{"compound": "monoclinic Ba2NdBiO6", "space_group": "C2/m", "method": "r2SCAN", "remark": "4f moments left out", "total magnetic moment per atom [μB/atom]": 0.00}
{"compound": "trigonal HfZrOCl2", "space_group": "P3m1", "method": "optB86b-vdW", "calculated density [g cm⁻³]": 6.64, "DOS at E_F [per eV per atom]": 0.50}
{"compound": "SrInN", "space_group": "P4/nmm", "method": "PBEsol", "lowest intraband plasma frequency over all polarization directions [eV]": 1.86, "max. eigenvalue of the ω_p tensor [eV]": 4.42, "RMS Fermi velocity v_F,rms [10⁵ m/s]": 7.93, "ρ × λ [10⁻¹⁶ Ω m²]": 29.0, "best-axis ρλ product [10⁻¹⁶ Ω m²]": 21.6, "ρλ figure of merit along the least favorable axis [10⁻¹⁶ Ω m²]": 91.2}
{"compound": "CoPS", "space_group": "Pca21", "method": "r2SCAN", "total magnetic moment per atom [μB/atom]": 0.00}